Calculated properties

RbPtPaTe3 (Cmcm)
functional: r2SCAN+rVV10
occupied Pa 5f band center relative to the valence band maximum: -1.37 eV
number of electrons in occupied 5s states per Te atom: 1.7
occupied Te 5s band center relative to the valence band maximum: -11.47 eV
number of electrons in occupied 5p states per Te atom: 4.3
occupied Te 5p band center relative to the valence band maximum: -3.11 eV

Na2Mg3SnAs4 (Cm)
functional: r2SCAN+rVV10
occupied As 4p band center relative to the valence band maximum: -1.86 eV

Rb2Pt3PuS6 (Fmmm)
functional: r2SCAN+rVV10
occupied Pu 5f band center relative to the valence band maximum: -0.84 eV
number of electrons in occupied 3p states per S atom: 4.5
occupied S 3p band center relative to the valence band maximum: -2.80 eV

Ba2ZnZrS5 (Cmc21)
functional: r2SCAN+rVV10
occupied S 3p band center relative to the valence band maximum: -1.90 eV